| Crystal | Symmetry | Case | Functional | Remark | Result |
|---|---|---|---|---|---|
| orthorhombic Rb$_{3}$K$_{3}$OSe$_{2}$ | Fmm2 | - | HSE06 | - | calculated lowest direct bandgap 2.150 eV; hole conductivity effective mass (directional harmonic mean) 0.830 m_0 |
| rhombohedral Hg$_{3}$Zn$_{4}$Se$_{7}$ | R3 | - | r2SCAN | - | average volume per atom 25.4 Å^3/atom |
| tetragonal Hf$_{2}$Pt$_{3}$ | I4/mmm | - | RPA@r2SCAN | doubtful: it includes the strain energy of another functional's geometry | E$_{form}$ -1.15 eV atom⁻¹ |
| cubic potassium hexafluorotantalate(V) | Fm-3m | - | HSE06 | - | calculated bandgap energy 8.69 eV |
| MgIr2Ga | Fm-3m | - | r2SCAN | - | average volume per atom 14.0 Å^3/atom |
| monoclinic HgSb$_{2}$Te$_{2}$Cl$_{2}$ | C2/m | - | PET-OMat-S (machine-learned potential) | - | lowest optical phonon frequency at Γ (imaginary shown as negative) 17.46 cm-1 |
| monoclinic Sr$_{2}$HfPtO$_{6}$ | C2/m | -1.5% biaxial strain parallel to (001) | r2SCAN | - | lowest optical phonon frequency at Γ (imaginary shown as negative) 72.09 cm-1; direction-averaged optical dielectric constant 5.109; direction-averaged n(0) 2.260 |
| monoclinic TaWCN | Pm | - | PBEsol | - | near-Fermi-level density of states (DOS, window half-width ≈ 0.2 eV) 0.077 states/eV per atom; isotropic shear modulus μ (Hill approximation) 270.3 GPa; Young's modulus (Voigt–Reuss–Hill average) 655.3 GPa; Poisson's ratio ν$_{H}$ in the Hill approximation 0.212; speed of sound (longitudinal, polycrystalline) 6.919 km s⁻¹; v$_{t}$ (polycrystal) 4.181 km s⁻¹ |